When Pd7Ag in Fm-3m is calculated with r2SCAN, the mean Bader basin volume (Pd) is 15.3 Å³ and the mean Bader basin volume (Ag) is 14.6 Å³. When La4NiB14 in P4/mnc is calculated with r2SCAN, the mean Bader basin volume (La) is 18.6 Å³, the mean Bader basin volume (Ni) is 11.2 Å³ and the mean Bader basin volume (B) is 9.7 Å³. We ran r2SCAN on ScMg4Zr2 in I4/mmm and found that its mean Bader basin volume (Sc) is 18.4 Å³, its mean Bader basin volume (Mg) is 20.6 Å³ and its mean Bader basin volume (Zr) is 29.1 Å³. When Ti2Ta4Ga3C3 in C2/c is calculated with r2SCAN, the mean Bader basin volume (Ti) is 9.4 Å³, the mean Bader basin volume (Ta) is 13.9 Å³, the mean Bader basin volume (Ga) is 19.4 Å³ and the mean Bader basin volume (C) is 11.5 Å³.